Crystal, Space group, Case, Method, Calculated band gap [eV]
niobium iron telluride (NbFe₂Te₃), "P2₁/m, monoclinic", "nanosheet, 2-layer stack", HSEsol, 0.00